Computed values

compound, case, functional, remark, result
gaseous YCp, name: (cyclopentadienyl)yttrium, binary-encounter-Bethe (BEB) theory on Hartree-Fock orbitals with an ωB97M-V threshold, not checked against measurements; Hartree-Fock's electronic state may differ from DFT's; a ground state's spin is unsure, maximum total electron-impact ionization cross section 16.8 Å²; electron energy at the peak of the ionisation cross section 59 eV
gaseous PhPO3H2, name: phenylphosphonic acid, binary-encounter-Bethe (BEB) theory on Hartree-Fock orbitals with an ωB97M-V threshold, not checked against measurements, maximum total electron-impact ionization cross section 18.7 Å²; electron energy at the peak of the ionisation cross section 84 eV
gaseous CuCl(PMe3), name: chloro(trimethylphosphine)copper, binary-encounter-Bethe (BEB) theory on Hartree-Fock orbitals with an ωB97M-V threshold, not checked against measurements; its ionization threshold is unsure; Hartree-Fock's electronic state may differ from DFT's, maximum total electron-impact ionization cross section 17.2 Å²; electron energy at the peak of the ionisation cross section 82 eV
gaseous Se(NEtMe)(OH), name: (ethylmethylamido)(hydroxo)selenium, binary-encounter-Bethe (BEB) theory on Hartree-Fock orbitals with an ωB97M-V threshold, not checked against measurements, maximum total electron-impact ionization cross section 15.6 Å²; electron energy at the peak of the ionisation cross section 76 eV
gaseous Si(NHtBu), name: (tert-butylamido)silicon, binary-encounter-Bethe (BEB) theory on Hartree-Fock orbitals with an ωB97M-V threshold, not checked against measurements, maximum total electron-impact ionization cross section 16.5 Å²; electron energy at the peak of the ionisation cross section 68 eV
gaseous Mo(O)HCl, name: chlorohydridooxomolybdenum, binary-encounter-Bethe (BEB) theory on Hartree-Fock orbitals with an ωB97M-V threshold, not checked against measurements; Hartree-Fock's electronic state may differ from DFT's, maximum total electron-impact ionization cross section 8.77 Å²; electron energy at the peak of the ionisation cross section 78 eV
gaseous TiF4(NHMe2), name: (dimethylamine)tetrafluorotitanium, binary-encounter-Bethe (BEB) theory on Hartree-Fock orbitals with an ωB97M-V threshold, not checked against measurements; Hartree-Fock's electronic state may differ from DFT's, maximum total electron-impact ionization cross section 13.4 Å²; electron energy at the peak of the ionisation cross section 104 eV
gaseous Ge(SiH3), name: (silyl)germanium, binary-encounter-Bethe (BEB) theory on Hartree-Fock orbitals with an ωB97M-V threshold, not checked against measurements, maximum total electron-impact ionization cross section 9.20 Å²; electron energy at the peak of the ionisation cross section 50 eV
gaseous Ge(OH)(hfac), name: (hexafluoroacetylacetonato)(hydroxo)germanium, binary-encounter-Bethe (BEB) theory on Hartree-Fock orbitals with an ωB97M-V threshold, not checked against measurements, maximum total electron-impact ionization cross section 19.1 Å²; electron energy at the peak of the ionisation cross section 106 eV
gaseous ZnCl2(py), name: dichloro(pyridine)zinc, binary-encounter-Bethe (BEB) theory on Hartree-Fock orbitals with an ωB97M-V threshold, not checked against measurements, maximum total electron-impact ionization cross section 19.8 Å²; electron energy at the peak of the ionisation cross section 78 eV
gaseous VO(NH2), name: amidooxovanadium, binary-encounter-Bethe (BEB) theory on Hartree-Fock orbitals with an ωB97M-V threshold, not checked against measurements; its ionization threshold is unsure; Hartree-Fock's electronic state may differ from DFT's, maximum total electron-impact ionization cross section 7.77 Å²; electron energy at the peak of the ionisation cross section 85 eV
gaseous SI, name: sulfur monoiodide, binary-encounter-Bethe (BEB) theory on Hartree-Fock orbitals with an ωB97M-V threshold, not checked against measurements, maximum total electron-impact ionization cross section 8.65 Å²; electron energy at the peak of the ionisation cross section 57 eV
gaseous Zr(NCO)4, name: tetrakis(isocyanato)zirconium, binary-encounter-Bethe (BEB) theory on Hartree-Fock orbitals with an ωB97M-V threshold, not checked against measurements; Hartree-Fock's electronic state may differ from DFT's, maximum total electron-impact ionization cross section 18.9 Å²; electron energy at the peak of the ionisation cross section 96 eV
gaseous Ir(CO)(CNMe), name: carbonyl(methyl isocyanide)iridium, binary-encounter-Bethe (BEB) theory on Hartree-Fock orbitals with an ωB97M-V threshold, not checked against measurements; Hartree-Fock's electronic state may differ from DFT's, maximum total electron-impact ionization cross section 15.3 Å²; electron energy at the peak of the ionisation cross section 78 eV
gaseous ZrMeCl, name: chloro(methyl)zirconium, binary-encounter-Bethe (BEB) theory on Hartree-Fock orbitals with an ωB97M-V threshold, not checked against measurements; its ionization threshold is unsure; Hartree-Fock's electronic state may differ from DFT's; a ground state's spin is unsure, maximum total electron-impact ionization cross section 11.6 Å²; electron energy at the peak of the ionisation cross section 64 eV
gaseous InCl(OH)2, name: chlorodihydroxoindium, binary-encounter-Bethe (BEB) theory on Hartree-Fock orbitals with an ωB97M-V threshold, not checked against measurements, maximum total electron-impact ionization cross section 9.88 Å²; electron energy at the peak of the ionisation cross section 88 eV
gaseous c-Si5H10, name: cyclopentasilane, binary-encounter-Bethe (BEB) theory on Hartree-Fock orbitals with an ωB97M-V threshold, -, maximum total electron-impact ionization cross section 20.3 Å²
gaseous HfCp2(NH2), name: amidobis(cyclopentadienyl)hafnium, binary-encounter-Bethe (BEB) theory on Hartree-Fock orbitals with an ωB97M-V threshold, not checked against measurements; Hartree-Fock's electronic state may differ from DFT's, maximum total electron-impact ionization cross section 29.4 Å²; electron energy at the peak of the ionisation cross section 71 eV
gaseous AlMeI2, name: diiodo(methyl)aluminium, binary-encounter-Bethe (BEB) theory on Hartree-Fock orbitals with an ωB97M-V threshold, not checked against measurements, maximum total electron-impact ionization cross section 16.1 Å²; electron energy at the peak of the ionisation cross section 56 eV
gaseous SnOCl, name: chlorooxotin, binary-encounter-Bethe (BEB) theory on Hartree-Fock orbitals with an ωB97M-V threshold, -, maximum total electron-impact ionization cross section 8.00 Å²
gaseous Se(SH)2, name: bis(sulfanyl)selenium, binary-encounter-Bethe (BEB) theory on Hartree-Fock orbitals with an ωB97M-V threshold, not checked against measurements, maximum total electron-impact ionization cross section 12.1 Å²; electron energy at the peak of the ionisation cross section 60 eV
gaseous OsO3F, name: fluorotrioxoosmium, binary-encounter-Bethe (BEB) theory on Hartree-Fock orbitals with an ωB97M-V threshold, not checked against measurements; its ionization threshold is unsure; Hartree-Fock's electronic state may differ from DFT's, maximum total electron-impact ionization cross section 8.14 Å²; electron energy at the peak of the ionisation cross section 108 eV
gaseous Mo(Me-amd)2, "name: bis(N,N'-dimethylacetamidinato)molybdenum", binary-encounter-Bethe (BEB) theory on Hartree-Fock orbitals with an ωB97M-V threshold, not checked against measurements; Hartree-Fock's electronic state may differ from DFT's, maximum total electron-impact ionization cross section 34.3 Å²; electron energy at the peak of the ionisation cross section 76 eV
gaseous Mg(OH)2, name: dihydroxomagnesium, binary-encounter-Bethe (BEB) theory on Hartree-Fock orbitals with an ωB97M-V threshold, not checked against measurements, maximum total electron-impact ionization cross section 6.45 Å²; electron energy at the peak of the ionisation cross section 82 eV
gaseous Ir(thd)(CO), "name: carbonyl(2,2,6,6-tetramethyl-3,5-heptanedionato)iridium", binary-encounter-Bethe (BEB) theory on Hartree-Fock orbitals with an ωB97M-V threshold, not checked against measurements; Hartree-Fock's electronic state may differ from DFT's, maximum total electron-impact ionization cross section 37.2 Å²; electron energy at the peak of the ionisation cross section 80 eV
gaseous TiF(OH), name: fluoro(hydroxo)titanium, binary-encounter-Bethe (BEB) theory on Hartree-Fock orbitals with an ωB97M-V threshold, not checked against measurements; Hartree-Fock's electronic state may differ from DFT's, maximum total electron-impact ionization cross section 6.23 Å²; electron energy at the peak of the ionisation cross section 97 eV
gaseous HfCp(NMe2), name: (cyclopentadienyl)(dimethylamido)hafnium, binary-encounter-Bethe (BEB) theory on Hartree-Fock orbitals with an ωB97M-V threshold, not checked against measurements; Hartree-Fock's electronic state may differ from DFT's; spin-contaminated, maximum total electron-impact ionization cross section 24.5 Å²; electron energy at the peak of the ionisation cross section 68 eV
gaseous Hf(OEt)2, name: diethoxohafnium, binary-encounter-Bethe (BEB) theory on Hartree-Fock orbitals with an ωB97M-V threshold, not checked against measurements; Hartree-Fock's electronic state may differ from DFT's, maximum total electron-impact ionization cross section 18.5 Å²; electron energy at the peak of the ionisation cross section 74 eV
gaseous GeCl3(Me-amd), "name: trichloro(N,N'-dimethylacetamidinato)germane", binary-encounter-Bethe (BEB) theory on Hartree-Fock orbitals with an ωB97M-V threshold, not checked against measurements, maximum total electron-impact ionization cross section 25.2 Å²; electron energy at the peak of the ionisation cross section 74 eV
gaseous Ga(NMe2), name: (dimethylamido)gallium, binary-encounter-Bethe (BEB) theory on Hartree-Fock orbitals with an ωB97M-V threshold, not checked against measurements, maximum total electron-impact ionization cross section 11.4 Å²; electron energy at the peak of the ionisation cross section 72 eV
gaseous NbH, name: niobium monohydride, binary-encounter-Bethe (BEB) theory on Hartree-Fock orbitals with an ωB97M-V threshold, not checked against measurements; Hartree-Fock's electronic state may differ from DFT's, maximum total electron-impact ionization cross section 6.99 Å²; electron energy at the peak of the ionisation cross section 52 eV
gaseous TaF5(AsH3), name: (arsine)pentafluorotantalum, binary-encounter-Bethe (BEB) theory on Hartree-Fock orbitals with an ωB97M-V threshold, not checked against measurements; Hartree-Fock's electronic state may differ from DFT's, maximum total electron-impact ionization cross section 11.7 Å²; electron energy at the peak of the ionisation cross section 104 eV